Simulation summary

We ran r2SCAN on AlB6As7 (R3) and found that its calculated bandgap is 1.4 eV. We ran HSE06 on Ir4ZnGa3 (P4/mmm) (remark: doubtful: it includes the strain energy of another functional's geometry) and found that its heat of formation is -0.6 eV atom⁻¹. When Mn2PdAl3 (P4/mmm) (antiferromagnetic order between adjacent (110) planes) is calculated with PBEsol, the calculated bandgap is 0.0 eV. We ran r2SCAN on Fe2Co5Ni (I4/mmm) (-1% uniaxial deformation along [001]) and found that its average volume per atom is 11 Å³ per atom.